Relaxed structures from a DFT study of Si on Ga's site at the Ga core of the perfect 60° dislocation in GaP (F-43m)

They can include metastable forms and reference structures, such as a clean host or a free molecule. Learned potentials proposed many of the starting structures, and made any amorphous part.

The defect in the dipole's cell (Ga287P288Si, charge -1), relaxed in r2SCAN:
576
Lattice="18.2202 -18.9769 -0.8794 21.7806 18.9769 0.4988 0 0 15.4207" pbc="T T T"
P 23.807 -0.414 -0.203
P 22.117 -3.566 0.005
Ga 17.618 -2.769 -0.013
Ga 24.331 -2.748 0.006
P 20.065 -6.724 0.144
Ga 22.282 -5.931 0.125
P 15.469 -3.609 0.067
P 19.854 -16.208 0.185
Ga 15.499 -15.424 0.236
Ga 22.142 -15.411 0.187
P 22.299 -13.037 0.215
Ga 17.861 -12.252 0.24
Ga 24.571 -12.273 0.234
P 17.903 -9.891 0.242
P 24.623 -9.875 0.212
Ga 20.118 -9.089 0.201
P 26.884 -6.636 0.189
Ga 15.632 -5.957 0.201
P 29.182 -3.27 0.164
P 15.648 -13.064 0.297
Ga 26.877 -9.061 0.253
Ga 29.137 -5.731 0.252
P 10.662 -0.661 0.263
Ga 13.519 -9.128 0.355
P 13.467 -6.798 0.358
Ga 11.186 -2.93 0.382
Ga 31.659 -2.621 0.432
P 11.322 -9.905 0.478
Ga 9.106 -6.134 0.586
P 38.902 -0.42 0.625
P 32.333 -0.329 0.592
Ga 34.599 0.403 0.624
P 6.883 -6.784 0.692
P 9.097 -3.845 0.704
Ga 4.984 -2.749 0.839
P 35.066 2.745 0.79
Ga 30.887 3.8 0.942
Ga 33.105 6.757 0.915
P 5.523 -0.429 1.031
Ga 7.871 0.298 1.041
Ga 1.178 0.422 1.004
P 30.877 6.1 1.015
P 8.489 2.632 1.105
Ga 28.664 9.879 1.126
Si 29.036 0.907 1.153
P 28.682 3.106 1.235
Ga 10.911 3.32 1.232
P 10.88 5.777 1.212
Ga 26.48 6.831 1.236
P 13.132 9.088 1.232
P 26.451 9.151 1.236
P 24.327 5.951 1.328
Ga 13.125 6.662 1.284
P 19.873 9.079 1.334
Ga 15.389 9.877 1.302
Ga 22.09 9.885 1.313
P 22.146 12.247 1.333
P 15.452 12.268 1.299
Ga 17.723 13.035 1.344
Ga 24.361 13.069 1.298
P 15.621 2.727 1.417
Ga 24.464 3.597 1.385
P 17.693 5.913 1.366
Ga 19.911 6.711 1.367
P 17.92 15.403 1.397
P 24.535 15.425 1.37
Ga 20.205 16.214 1.41
P 13.864 -0.513 1.499
P 22.31 2.755 1.477
Ga 17.837 3.542 1.45
Ga 16.013 0.369 1.598
P 20.517 -0.422 1.694
P 27.195 -0.239 1.725
Ga 22.683 0.407 1.69
P 18.756 -3.574 1.936
Ga 20.943 -2.769 1.903
P 25.59 -3.469 1.975
Ga 14.347 -2.813 1.976
Ga 27.848 -2.578 2.008
Ga 18.784 -15.406 2.12
Ga 21.192 -12.241 2.143
P 21.245 -9.868 2.131
Ga 23.487 -9.077 2.129
P 16.742 -6.747 2.128
P 23.456 -6.692 2.067
Ga 18.932 -5.935 2.063
Ga 25.695 -5.863 2.09
P 16.539 -16.233 2.152
P 18.951 -13.041 2.16
Ga 14.579 -12.256 2.235
P 27.997 -9.911 2.198
Ga 16.801 -9.101 2.174
P 30.266 -6.608 2.206
P 14.605 -9.912 2.267
Ga 12.37 -6.035 2.301
Ga 32.557 -5.879 2.34
P 12.256 -3.715 2.288
Ga 10.223 -9.164 2.429
P 32.714 -3.497 2.384
Ga 35.059 -2.753 2.448
Ga 31.164 0.684 2.4
P 10.201 -6.858 2.486
Ga 5.845 -5.969 2.645
P 35.581 -0.42 2.561
Ga 37.863 0.399 2.562
P 5.934 -3.63 2.742
Ga 8.146 -2.971 2.672
Ga 34.055 3.611 2.724
P 31.847 2.916 2.833
P 34.155 5.948 2.819
P 2.213 -0.398 2.925
P 8.766 -0.705 2.994
Ga 4.503 0.411 2.957
P 5.012 2.752 2.992
Ga 7.363 3.476 3.027
P 7.465 5.875 3.048
Ga 29.791 6.829 2.976
P 29.77 9.14 3.031
Ga 9.749 6.631 3.119
Ga 12.007 9.934 3.138
P 12.172 2.611 3.198
Ga 27.621 3.797 3.181
P 14.302 5.888 3.235
P 27.585 6.105 3.153
P 16.519 9.078 3.239
P 23.182 9.093 3.236
Ga 25.372 9.923 3.179
P 25.41 12.261 3.214
Ga 12.621 0.239 3.317
P 25.549 2.826 3.343
Ga 14.408 3.496 3.304
P 21.033 5.923 3.303
Ga 16.542 6.695 3.28
Ga 23.225 6.737 3.258
Ga 18.76 9.867 3.26
P 18.826 12.237 3.269
Ga 21.066 13.041 3.27
P 21.264 15.404 3.328
Ga 23.511 16.239 3.314
P 18.999 2.748 3.404
Ga 21.187 3.562 3.387
P 17.19 -0.428 3.575
P 23.867 -0.395 3.645
Ga 19.363 0.393 3.582
Ga 26.006 0.511 3.607
Ga 17.617 -2.769 3.842
P 15.468 -3.609 3.923
P 22.126 -3.556 3.858
Ga 24.342 -2.737 3.862
P 19.853 -16.208 4.039
Ga 22.141 -15.411 4.041
P 20.068 -6.72 3.998
P 26.879 -6.639 4.041
Ga 22.286 -5.925 3.979
P 29.159 -3.28 4.015
Ga 15.481 -15.425 4.083
P 15.639 -13.064 4.149
P 22.298 -13.037 4.069
Ga 17.856 -12.253 4.093
Ga 24.571 -12.274 4.088
P 17.902 -9.89 4.097
P 24.621 -9.876 4.067
Ga 20.119 -9.087 4.055
Ga 26.875 -9.064 4.105
Ga 15.632 -5.957 4.056
Ga 29.13 -5.741 4.1
P 10.664 -0.661 4.12
Ga 13.52 -9.127 4.21
P 13.467 -6.798 4.212
Ga 11.186 -2.931 4.238
P 11.324 -9.906 4.333
Ga 31.602 -2.605 4.286
Ga 9.107 -6.134 4.441
P 32.108 -0.26 4.39
Ga 34.473 0.426 4.449
P 6.884 -6.786 4.548
P 38.903 -0.423 4.474
P 9.097 -3.846 4.56
P 35.033 2.751 4.637
Ga 4.985 -2.75 4.695
Ga 30.893 3.792 4.807
Ga 33.11 6.756 4.77
P 5.526 -0.431 4.886
Ga 7.873 0.297 4.896
Ga 1.179 0.422 4.856
P 30.888 6.093 4.875
P 8.49 2.631 4.96
Ga 28.666 9.876 4.983
P 28.731 3.027 5.052
Ga 10.911 3.32 5.087
P 10.88 5.777 5.067
Ga 13.124 6.662 5.139
Ga 26.487 6.827 5.095
P 13.131 9.088 5.086
P 26.454 9.147 5.094
P 17.694 5.912 5.222
P 24.329 5.957 5.189
Ga 19.912 6.71 5.226
P 19.874 9.077 5.19
Ga 15.388 9.878 5.156
Ga 22.09 9.883 5.171
P 22.148 12.245 5.19
P 15.453 12.269 5.151
Ga 17.724 13.035 5.198
Ga 24.363 13.067 5.158
P 17.921 15.402 5.249
P 24.537 15.423 5.227
P 15.622 2.727 5.273
P 22.307 2.755 5.335
Ga 17.838 3.541 5.308
Ga 24.454 3.607 5.263
Ga 20.206 16.212 5.263
P 13.864 -0.513 5.356
P 20.532 -0.42 5.545
Ga 16.013 0.368 5.456
Ga 22.703 0.408 5.534
P 27.151 -0.334 5.581
P 18.76 -3.572 5.791
P 25.575 -3.506 5.833
Ga 14.347 -2.813 5.832
Ga 20.948 -2.767 5.758
Ga 29.05 0.882 5.844
P 23.447 -6.704 5.923
Ga 18.935 -5.932 5.918
Ga 25.684 -5.888 5.948
Ga 27.832 -2.647 5.883
P 16.526 -16.233 5.998
Ga 18.775 -15.407 5.97
P 18.946 -13.042 6.013
Ga 21.188 -12.245 5.996
P 21.24 -9.873 5.985
Ga 16.805 -9.096 6.029
Ga 23.481 -9.086 5.984
P 16.744 -6.743 5.983
Ga 14.589 -12.247 6.093
P 14.61 -9.906 6.123
P 27.996 -9.91 6.051
P 30.265 -6.606 6.058
P 12.257 -3.717 6.144
Ga 12.37 -6.037 6.157
Ga 32.555 -5.872 6.185
P 32.711 -3.483 6.216
Ga 10.225 -9.166 6.285
P 10.201 -6.86 6.342
Ga 35.057 -2.746 6.293
P 35.537 -0.407 6.367
Ga 37.839 0.402 6.389
Ga 5.845 -5.972 6.501
Ga 8.145 -2.973 6.528
Ga 31.355 0.68 6.467
P 5.934 -3.633 6.598
Ga 34.086 3.634 6.594
P 31.887 2.953 6.71
P 34.167 5.964 6.68
P 8.764 -0.706 6.85
P 2.219 -0.398 6.773
Ga 4.507 0.412 6.809
P 5.013 2.753 6.845
Ga 29.801 6.823 6.834
Ga 7.364 3.477 6.881
P 7.465 5.876 6.902
P 29.772 9.135 6.887
Ga 27.651 3.771 7.007
P 27.6 6.081 7.001
Ga 9.75 6.632 6.973
Ga 12.007 9.934 6.992
Ga 25.378 9.911 7.04
P 12.17 2.61 7.053
P 14.301 5.887 7.09
Ga 16.54 6.694 7.134
Ga 23.229 6.737 7.121
P 16.519 9.076 7.091
P 23.183 9.092 7.095
Ga 18.759 9.866 7.115
P 18.826 12.236 7.122
P 25.412 12.253 7.072
Ga 21.066 13.041 7.124
Ga 12.618 0.238 7.172
P 25.57 2.806 7.192
Ga 14.406 3.495 7.159
P 21.037 5.921 7.161
P 21.266 15.403 7.179
Ga 23.512 16.241 7.166
P 19.002 2.748 7.262
Ga 21.191 3.558 7.25
P 17.199 -0.426 7.43
Ga 19.376 0.393 7.437
P 23.853 -0.412 7.506
Ga 25.987 0.48 7.475
P 22.123 -3.562 7.715
Ga 17.62 -2.768 7.697
Ga 24.342 -2.754 7.723
Ga 22.284 -5.93 7.836
P 15.47 -3.608 7.778
P 19.851 -16.207 7.888
Ga 15.494 -15.422 7.945
Ga 22.14 -15.411 7.893
P 22.297 -13.037 7.923
Ga 17.86 -12.251 7.95
Ga 24.57 -12.275 7.943
P 24.621 -9.878 7.922
Ga 20.119 -9.088 7.911
P 20.066 -6.722 7.854
P 26.88 -6.645 7.899
Ga 15.633 -5.956 7.911
P 29.17 -3.289 7.881
P 15.645 -13.062 8.007
P 17.903 -9.889 7.952
Ga 26.876 -9.068 7.961
Ga 29.135 -5.749 7.959
P 10.662 -0.663 7.975
Ga 13.521 -9.126 8.067
P 13.468 -6.797 8.068
Ga 11.185 -2.933 8.093
Ga 31.636 -2.634 8.149
P 11.325 -9.904 8.19
Ga 9.105 -6.138 8.297
P 38.901 -0.419 8.302
P 32.274 -0.318 8.34
Ga 34.576 0.418 8.335
P 6.883 -6.792 8.404
P 9.096 -3.848 8.415
Ga 4.984 -2.749 8.549
P 35.054 2.756 8.504
Ga 33.112 6.758 8.632
P 5.524 -0.43 8.741
Ga 1.178 0.424 8.697
Ga 30.897 3.792 8.686
P 30.89 6.093 8.739
Ga 7.871 0.298 8.752
P 8.489 2.632 8.815
Ga 28.667 9.869 8.84
P 28.737 3.008 8.918
Ga 10.91 3.32 8.942
P 10.879 5.777 8.922
P 13.131 9.088 8.94
P 24.338 5.944 9.044
Ga 13.124 6.662 8.994
Ga 26.505 6.788 8.959
P 19.872 9.078 9.044
P 26.462 9.119 8.951
Ga 15.388 9.877 9.006
Ga 22.087 9.885 9.026
P 22.146 12.247 9.045
P 15.452 12.268 8.997
Ga 17.723 13.036 9.047
Ga 24.36 13.071 9.009
P 15.62 2.727 9.127
Ga 24.48 3.592 9.125
P 17.692 5.913 9.076
Ga 19.909 6.711 9.079
P 17.923 15.405 9.091
P 24.535 15.426 9.08
Ga 20.208 16.215 9.111
P 13.863 -0.514 9.209
P 22.324 2.75 9.192
Ga 17.836 3.541 9.162
Ga 16.012 0.368 9.308
P 20.538 -0.42 9.404
P 27.169 -0.338 9.447
Ga 22.714 0.403 9.405
P 18.759 -3.572 9.646
Ga 20.948 -2.769 9.615
P 25.578 -3.51 9.693
Ga 14.346 -2.813 9.687
Ga 27.838 -2.65 9.746
Ga 29.099 0.847 9.682
Ga 18.787 -15.405 9.826
P 21.242 -9.873 9.841
Ga 23.482 -9.087 9.84
P 16.744 -6.744 9.839
P 23.448 -6.705 9.779
Ga 18.934 -5.932 9.774
Ga 25.685 -5.891 9.805
P 16.545 -16.231 9.856
P 18.951 -13.041 9.869
Ga 21.191 -12.244 9.852
P 27.996 -9.914 9.908
Ga 16.805 -9.097 9.885
P 30.266 -6.613 9.917
Ga 14.59 -12.247 9.951
P 14.61 -9.906 9.98
Ga 12.37 -6.037 10.013
Ga 32.561 -5.894 10.04
P 12.256 -3.717 9.999
Ga 10.223 -9.168 10.142
P 32.732 -3.516 10.073
Ga 35.079 -2.757 10.148
P 10.2 -6.862 10.198
P 35.633 -0.427 10.228
Ga 37.897 0.4 10.246
Ga 31.401 0.669 10.323
Ga 5.843 -5.969 10.353
Ga 8.144 -2.972 10.382
P 5.932 -3.631 10.452
Ga 34.086 3.632 10.459
P 34.168 5.963 10.539
P 2.209 -0.395 10.625
P 31.888 2.95 10.586
P 8.764 -0.705 10.705
Ga 4.5 0.413 10.663
P 5.01 2.752 10.699
Ga 7.362 3.476 10.736
Ga 29.799 6.817 10.699
P 29.771 9.13 10.745
P 7.464 5.874 10.758
Ga 9.749 6.63 10.829
Ga 12.007 9.93 10.849
P 12.17 2.611 10.908
Ga 27.694 3.705 10.939
P 14.3 5.888 10.945
P 27.614 6.034 10.871
P 16.517 9.079 10.945
P 23.182 9.091 10.945
Ga 25.374 9.918 10.88
P 25.41 12.258 10.92
Ga 12.619 0.239 11.027
Ga 14.406 3.496 11.014
P 21.035 5.921 11.011
Ga 16.54 6.697 10.988
Ga 23.227 6.734 10.97
Ga 18.757 9.869 10.969
P 18.823 12.24 10.975
Ga 21.064 13.045 10.978
P 21.263 15.408 11.032
Ga 23.509 16.244 11.02
P 19.001 2.748 11.113
P 25.585 2.791 11.06
Ga 21.191 3.558 11.099
P 17.191 -0.428 11.281
Ga 19.366 0.393 11.286
P 23.883 -0.408 11.373
Ga 26.037 0.47 11.37
P 15.468 -3.61 11.633
P 22.124 -3.562 11.57
Ga 17.617 -2.769 11.552
Ga 24.343 -2.754 11.583
P 19.856 -16.207 11.748
P 20.066 -6.721 11.709
Ga 22.284 -5.93 11.691
P 29.177 -3.287 11.739
Ga 15.504 -15.422 11.8
Ga 22.143 -15.411 11.75
P 22.298 -13.038 11.78
Ga 17.863 -12.251 11.805
Ga 24.571 -12.275 11.799
P 17.904 -9.889 11.808
P 24.622 -9.878 11.778
Ga 20.12 -9.088 11.767
Ga 26.876 -9.067 11.818
P 26.881 -6.644 11.756
Ga 15.632 -5.958 11.766
Ga 29.136 -5.744 11.816
P 10.662 -0.661 11.83
P 15.65 -13.062 11.862
Ga 13.518 -9.13 11.922
P 13.466 -6.8 11.924
Ga 11.186 -2.931 11.948
P 11.322 -9.911 12.046
Ga 31.655 -2.653 11.993
P 32.385 -0.369 12.127
Ga 9.105 -6.134 12.151
P 38.914 -0.42 12.176
Ga 34.644 0.407 12.168
P 6.882 -6.785 12.257
P 9.096 -3.846 12.27
Ga 4.982 -2.748 12.404
P 35.069 2.753 12.358
Ga 33.103 6.748 12.49
P 5.519 -0.428 12.595
Ga 7.868 0.298 12.606
Ga 1.185 0.423 12.563
Ga 30.863 3.761 12.566
P 30.882 6.071 12.6
P 8.487 2.632 12.67
Ga 28.663 9.878 12.69
Ga 10.909 3.32 12.797
P 10.878 5.777 12.778
Ga 13.123 6.662 12.85
Ga 26.489 6.817 12.785
P 13.131 9.088 12.798
P 26.454 9.141 12.79
P 28.748 2.893 12.87
P 17.692 5.914 12.93
P 24.332 5.945 12.892
Ga 19.91 6.712 12.932
P 19.872 9.08 12.898
Ga 15.389 9.875 12.865
Ga 22.088 9.886 12.878
P 22.144 12.249 12.898
P 15.453 12.264 12.859
Ga 17.724 13.033 12.906
Ga 24.36 13.07 12.863
P 24.533 15.427 12.935
P 15.621 2.728 12.981
P 22.314 2.752 13.041
Ga 17.837 3.542 13.015
Ga 24.472 3.589 12.976
P 17.928 15.4 12.955
Ga 20.211 16.215 12.971
P 13.864 -0.512 13.064
P 20.522 -0.423 13.249
Ga 16.013 0.369 13.163
Ga 22.692 0.403 13.242
P 27.208 -0.334 13.345
P 18.757 -3.574 13.501
P 25.573 -3.514 13.548
Ga 14.347 -2.812 13.542
Ga 20.945 -2.77 13.468
P 23.445 -6.708 13.634
Ga 18.933 -5.933 13.629
Ga 27.828 -2.633 13.594
P 16.545 -16.233 13.715
Ga 18.787 -15.407 13.684
P 18.951 -13.042 13.726
Ga 21.191 -12.245 13.708
P 21.241 -9.874 13.697
Ga 16.805 -9.097 13.74
Ga 23.481 -9.088 13.695
P 16.743 -6.744 13.694
Ga 25.681 -5.89 13.659
Ga 14.591 -12.248 13.804
P 14.611 -9.907 13.834
P 27.996 -9.911 13.765
P 30.266 -6.607 13.775
Ga 12.371 -6.035 13.867
Ga 32.561 -5.889 13.902
P 12.257 -3.715 13.854
P 32.732 -3.51 13.937
Ga 10.223 -9.162 13.994
Ga 35.076 -2.755 14.007
Ga 31.474 0.586 14.046
Ga 29.125 0.77 14.009
P 10.201 -6.857 14.052
P 35.62 -0.426 14.107
Ga 37.887 0.398 14.115
Ga 5.843 -5.968 14.209
Ga 8.144 -2.972 14.237
P 5.932 -3.63 14.307
Ga 34.087 3.628 14.311
P 31.907 2.901 14.425
P 34.172 5.959 14.392
P 2.211 -0.396 14.49
Ga 4.502 0.412 14.523
Ga 29.784 6.837 14.536
P 8.764 -0.704 14.559
P 5.011 2.753 14.557
Ga 7.363 3.477 14.593
P 7.465 5.876 14.614
P 29.77 9.146 14.595
Ga 27.644 3.818 14.702
P 27.577 6.12 14.712
Ga 9.749 6.632 14.686
Ga 12.007 9.934 14.706
Ga 25.374 9.917 14.736
P 12.171 2.611 14.763
P 14.301 5.888 14.8
Ga 16.541 6.696 14.844
Ga 23.228 6.737 14.82
P 16.518 9.078 14.804
P 23.182 9.093 14.799
Ga 18.759 9.868 14.825
P 18.824 12.239 14.835
P 25.41 12.258 14.775
Ga 21.065 13.044 14.835
Ga 12.62 0.239 14.882
P 25.578 2.795 14.902
Ga 14.407 3.496 14.869
P 21.035 5.922 14.866
P 21.262 15.407 14.893
Ga 23.509 16.242 14.878
P 18.999 2.748 14.968
Ga 21.188 3.559 14.951
P 17.193 -0.427 15.138
Ga 19.369 0.393 15.142
Ga 25.948 0.438 15.167
